DFT results

adsorbate-free Si(100)-p(2×2) with tilted Si–Si dimers, etch step SF4(g) → F (on 1 Si) + SF3 (on 1 Si) (SF4 breaking its S-F bond), periodic slab with a lateral area of 1.18 nm² by r2SCAN+rVV10 (remark: not checked against measurements; no saddle was found; the barrier from the intact adsorbed state is unknown) -> E_act (measured from the beginning of the reaction pathway) 0.00 eV
layered hexagonal (held flat) GaN with Mg on 12.5% of the cation sites and Ti on 12.5% of the cation sites, stress-free, one quasi-random Ga36Mg6Ti6N48 cell by DFT-r2SCAN (remark: not checked against measurements) -> relative energy with respect to the wurtzite phase 301.9 meV per formula unit
amorphous SiO₂ with 4.1 OH/nm², bis(ethylcyclopentadienyl)ruthenium adsorbed on a full inhibitor layer of (diethylamino)trimethylsilane (bound by SiMe3(NEt2) + H* → SiC3H9* + C4H11N; 2.8 per nm²), lateral cell area: 1.45 nm² by r2SCAN+rVV10 (remark: one patch of a glass that a learned potential made; the slab has a lower form) -> nearest molecule-to-inhibitor H-H distance 2.16 Å, Ru height of the precursor above the pristine layer's top heavy atom 2.0 Å, sum of the Bader net atomic charges over the adsorbed molecule 0.01 e
clean Rh(111), Cl atom (bonded to Si, and to Rh of the surface) of intact adsorbed SiCl2, adsorbate coverage of 1.01 per nm² by PBEsol ΔSCF on r2SCAN+rVV10 geometries (remark: its lab check passed, but had no case like this; at best metastable, as a reacted form is lower) -> Cl 2p3/2 XPS peak position on a Fermi-referenced binding-energy scale calibrated with one measured line 198.75 eV
NbN (niobium nitride) (P-6m2), Si dissolved, rich limits from the elemental reference phases or the onset of spontaneous vacancy formation, neglecting secondary compound phases by RPBE on r2SCAN geometries (remark: the same calculation in r2SCAN missed its lab check) -> Q (V_Nb mechanism, equilibrium, Nb-rich, from the most stable site) 5.89 eV, Q (V_N mechanism, equilibrium, Nb-rich, from the most stable site) 4.76 eV, Q (V_Nb mechanism, equilibrium, N-rich, from the most stable site) 3.05 eV, Q (V_N mechanism, equilibrium, N-rich, from the most stable site) 9.55 eV
interstitial oxygen in amorphous indium zinc oxide (In:Zn = 1:3), at a site where it rests at charge 0 as a peroxide ion, with O bonded to Zn at 1.94 Å, In at 2.17 Å, and O bonded to Zn at 1.98 Å, In at 2.24 Å, In at 2.63 Å by HSE06 (relaxed in HSE06) (remark: a learned potential made the glass; not checked against measurements, and a related check on crystals missed; one site in one model) -> (0/1-) acceptor level below the conduction band 0.20 eV, (0/1-) acceptor level above the valence band 1.98 eV
clean Cu(111), bis(ethylcyclopentadienyl)ruthenium adsorbed on a full inhibitor layer of methanesulfonic acid (bound by MeSO3H → CH3SO3* + ½ H2; 5.4 per nm²), 1.48 nm² supercell, gas pressure 10 Pa by transition-state theory on rev-vdW-DF2//r2SCAN+rVV10 (remark: not checked against measurements; the reference layer relaxed to a lower form; with estimated vibrations) -> log10 of the equilibrium fractional coverage of the molecular (non-dissociated) precursor state at 250 °C, ignoring its reactions -9.6
gaseous FeI2(CO)3⁻, anion of: tricarbonyldiiodoiron by ωB97M-V//ωB97X-D3(BJ) -> 2S+1 (ground state) 2
amorphous In-Ga-Zn oxide (In:Ga:Zn = 2:1:1), O atom (bonded to 2 In, 1 Ga and 1 Zn at 1.86 to 2.50 Å), defect-free, quenched sample 7 by r2SCAN with semicore states (remark: such values missed their lab check; a learned potential made the glass; the sign means little, as η is near 1) -> C_Q(¹⁷O) -3.31 MHz
layered hexagonal (held flat) Al0.75Sc0.25N with La on 8.33% of the cation sites, clamped to the wurtzite phase's (0001) plane at +1% biaxial strain, one quasi-random Al32Sc12La4N48 cell by DFT-r2SCAN (remark: not checked against measurements) -> film energy relative to the wurtzite-type film 287.0 meV per formula unit
gaseous AlH2Me, name: dihydrido(methyl)aluminium by PBE0-D3(BJ)//ωB97X-D3(BJ) (remark: not checked against measurements) -> AEA 0.27 eV, VDE (anion) 0.89 eV
Al₂O₃/SiO₂/Si(001), O atom (bonded to 1 Si at 1.64 Å and 2 Al at 1.87 to 1.92 Å; 0.5 Å into the amorphous SiO2 from the SiO2/Al2O3 interface nearest the channel's lower face) in a stack by HSE06 ΔSCF (remark: atoms' shifts narrowly missed their lab check; one small model of the interface) -> O 1s core-level shift relative to the mean binding energy inside the amorphous SiO₂ on the channel's top face 0.19 eV
CH₃CHNCH₃* → CH₃CNCH₃* + H* on Al/Ni-terminated NiAl(110) by harmonic transition-state theory on RPBE//rev-vdW-DF2 -> log10 of the rate constant of the forward reaction in s⁻¹ at 200 °C 1.5, log10 of the rate constant of the forward reaction in s⁻¹ at 300 °C 3.1, log10 of the rate constant of the forward reaction in s⁻¹ at 400 °C 4.3, log10(k_rev/s⁻¹) at 300 °C, per site at unit coverages 6.9, log10 γ at 300 °C, γ = reaction probability per gas-surface collision -11.6
clean Ru(0001), band of the antisymmetric Ru-S stretch of S bonded to C and three Ru (one mode per cell) at the reacting site after the step EtSH → SEt* + H* (EtSH dissociates at a bond to H), lateral cell size 1.0 nm² by DFT-PBEsol (remark: not checked against measurements; the product may have lower forms) -> per-cell infrared absorption intensity for light polarized normal to the surface 0.0 km/mol
α-gallium oxide (R-3c), C on the O site, charge state +4, off-site C (interstitial–vacancy-like), free-carrier scattering neglected, defect concentration 1×10²⁰ cm⁻³ by r2SCAN + T-matrix and Boltzmann transport (remark: this method missed its lab check on dopants that give free carriers; the defect's scattering is probably a little low) -> mean phonon-defect scattering rate at 1.5 THz (force-constant perturbation only) 31 ns⁻¹, mean phonon-defect scattering rate at 2 THz (force-constant perturbation only) 180 ns⁻¹, mean phonon-defect scattering rate at 3 THz (force-constant perturbation only) 380 ns⁻¹, mean phonon-defect scattering rate at 4 THz (force-constant perturbation only) 260 ns⁻¹, mean phonon-defect scattering rate at 6 THz (force-constant perturbation only) 250 ns⁻¹, mean phonon-defect scattering rate at 8 THz (force-constant perturbation only) 270 ns⁻¹
HCN* → CN* + H* on Al/Ir-terminated IrAl(110) by rev-vdW-DF2 (remark: not checked against measurements) -> reaction energy relative to isolated adsorbed species, without coadsorbate interactions -0.41 eV
bare α-Al2O3(0001), surface Al atom (bonded to 6 O; 0.7 Å below the adsorbate-free surface's top heavy atom) beside the adsorbed product of the step SiMe3(NMe2) → SiMe3* + NMe2*, coverage 0.73 per nm² by r2SCAN on r2SCAN+rVV10 geometries (remark: the product may have lower forms) -> Bader effective charge of aluminum in the ground state 2.49 e, final-state partial charge on Al from Bader analysis, including the charge of the core hole 2.92 e
AlN (wurtzite), Mg content 6.25% and W content 2.08% of cation sites, 0 GPa, Al₄₄Mg₃WN₄₈ quasirandom supercell, single configuration by r2SCAN+rVV10 (remark: this method missed its lab check) -> electromechanical coupling coefficient k_t² 8.6 %
self-trapped hole center in the peroxide configuration (q = +2) in amorphous In-Ga-Zn oxide (1:4:1 cation ratio), Fermi level at the conduction band minimum, against the perfect film by DFT-HSE06 (remark: a learned potential made the glass; not checked against measurements, and a related check on crystals missed) -> standard deviation over sites at the top of the valence band of the formation energy (charge +2) 0.39 eV
gaseous AlH(vinyl), name: hydrido(vinyl)aluminium by ωB97X-D3(BJ) -> Hirshfeld charge of the aluminum atom 0.35 e, Hirshfeld partial charge on the terminal hydrogen bound to the central aluminum -0.16 e, q_Hirshfeld(vinyl) -0.19 e, Hirshfeld spin on Al 0.81, Hirshfeld spin population on the terminal H atom bonded to the central Al 0.09, net spin population on the vinyl moiety from Hirshfeld partitioning 0.10
elementary step CCHCHCHCHC* + * → CCHCHCCHC* + H* on C54-TiSi₂(111) with Si termination by harmonic transition-state theory on RPBE//rev-vdW-DF2 (remark: the surface itself rearranges; the barrier may be far too high, as the path may not begin at the reactant's lowest pose) -> log10 of the rate constant of the forward reaction in s⁻¹ at 200 °C -2.3, log10 of the rate constant of the forward reaction in s⁻¹ at 300 °C 0.4, log10 of the rate constant of the forward reaction in s⁻¹ at 400 °C 2.2, log10(k_rev/s⁻¹) at 300 °C, per site at unit coverages 2.1
gaseous SrH, name: strontium monohydride by ωB97X-D3(BJ) -> zero-point energy correction 0.075 eV, vibrational constant ω_e 1207 cm-1
amorphous InGaZnO4 of low density (5.24 g/cm³), O atom (bonded to 2 In and 1 Zn at 1.97 to 2.06 Å), defect-free, quenched sample 2 by HSE06 on r2SCAN geometries (remark: such values missed their lab check; a learned potential made the glass) -> C_Q(¹⁷O) 5.30 MHz
monoclinic HfO2 (P21/c), Mg on Hf's site, charge -2 by DFT-PBEsol -> shortest Mg–O interatomic distance 2.02 Å, k_stretch(Mg–O) for the nearest O 3.3 eV/Å², Mg–O distance to the 2nd nearest O atom 2.07 Å, Mg–O stretching force constant for the 2nd nearest O atom 1.9 eV/Å², 3rd shortest Mg–O interatomic distance 2.14 Å, Mg–O bond-stretching force constant k (3rd closest O atom) 0.7 eV/Å²
clean Mo(110), C atom (in C6H16NSi; bonded to H, N and 2 C; one of 2 alike) of reacted SiH3(NiPr2) (split into C6H16NSi (on Mo) and H (on Mo)), adsorbate coverage of 0.89 per nm² by RPBE ΔSCF on r2SCAN+rVV10 geometries (remark: not checked against measurements; other products may be lower; the hole is probably overscreened in this small cell; a charge-transfer final state, so the main line may lie higher) -> core-level C 1s binding-energy shift (relative to C bonded to H, N and 2 C in gaseous SiH3(NiPr2), after adding the adsorbate-free surface's work function) -0.76 eV
orthorhombic Pca2_1 Hf₀.₅Zr₀.₅O₂ with Y and Ge on 6.25% and 3.12% of the cation sites and compensating V_O on 1.56% of the O sites, mechanically free, single Zr₁₅Hf₁₄Y₂GeO₆₃ SQS, monodomain, long axis as 1, polarization as 3, sign of P taken from the fluorite reference by DFT-HSE06 (remark: not checked against measurements) -> d31 piezoelectric coefficient -3.4 pm/V, d32 piezoelectric coefficient -1.9 pm/V, d15 piezoelectric coefficient -1.4 pm/V, d24 piezoelectric coefficient 8.4 pm/V
loss of Cl⁻ from gaseous GeCl(NH₂)₂⁻ to give Ge(NH₂)₂ by ωB97M-V//ωB97X-D3(BJ) (remark: not checked against measurements) -> ΔE of dissociation at 0 K 0.88 eV
2H-aluminum nitride, Cr on the Al site, charge state +1, 2 unpaired electrons, free-carrier scattering neglected, directionally averaged by HSE06 (partly with r2SCAN force constants) + T-matrix and Boltzmann transport (remark: the same calculation in r2SCAN missed its lab check on dopants that give free carriers; the defect's scattering is probably a little low; leaves out scattering by the defect's spin or reorientation) -> lattice thermal conductivity κ_L (300 K, 1e17 defects/cm³) 340 W m⁻¹ K⁻¹, κ_ph (T = 300 K, n_def = 1 × 10¹⁸ cm⁻³) 337 W m⁻¹ K⁻¹, κ_L at 300 K with 1 × 10¹⁹ defects/cm³ 313 W m⁻¹ K⁻¹, κ_L at 300 K with 1 × 10²⁰ defects/cm³ 213 W m⁻¹ K⁻¹, phononic thermal conductivity at 300 K with 1 × 10²¹ defects per cubic centimetre 91.4 W m⁻¹ K⁻¹
the gas-phase dissociative ionization e⁻ + GeH2F → GeH2 + F⁺ + 2 e⁻ by CCSD(T)//ωB97X-D3(BJ) (remark: not checked against measurements) -> 0 K thermochemical limit for the reaction 21.52 eV
gaseous SiF2(OMe), name: difluoro(methoxo)silicon by ωB97X-D3(BJ) -> Hirshfeld charge of the silicon atom 0.50 e, Hirshfeld charge on each F atom -0.19 e, charge on the MeO ligand from Hirshfeld population analysis -0.11 e, Hirshfeld spin on Si 0.75, Hirshfeld spin population on each F atom 0.07, Hirshfeld spin population on the methoxy ligand 0.11
titanium–gold neutral-atom pair in isolation, lowest unrestricted SCF solution located by scalar-relativistic ωB97M-V (remark: unlike r2SCAN's) -> N↑ − N↓ at 0.35 Å separation 1
gaseous TiCl3(OPh), name: trichloro(phenoxo)titanium by binary-encounter-Bethe (BEB) theory on Hartree-Fock orbitals with an ωB97M-V threshold (remark: not checked against measurements; Hartree-Fock's electronic state may differ from DFT's) -> total electron ionization cross section at 10 eV 0.196 Å², total electron ionization cross section at 12 eV 0.843 Å², total electron ionization cross section at 15 eV 2.78 Å², total electron ionization cross section at 20 eV 8.10 Å², total electron ionization cross section at 30 eV 15.9 Å², total electron ionization cross section at 50 eV 22.7 Å²